Simulation summary

[r2SCAN with HSE06 band edges] BiCu2LaO2S2 in P4mm, lanthanum vacancy defect, growth conditions most conducive to defect formation (remark: further charges may be stable): formation energy with Fermi level in mid gap = 2.03 eV
[r2SCAN with HSE06 band edges] Ba2O16Zr7 in R-3, zirconium self-interstitial (remark: further charges may be stable): emission width at 300 K (hole capture at charge +3) = 0.65 eV